formula	space group	system	theory	result
La3TeO3	R-3	-	r2SCAN meta-GGA	volume 23.6 Å³/atom
Y2GaAl4Si	Amm2	+1.5% biaxial strain in the (001) plane	r2SCAN meta-GGA	density of states within about 0.2 eV of the Fermi level 0.226 states/eV per atom; mean in-plane stress, positive in tension 1.587 GPa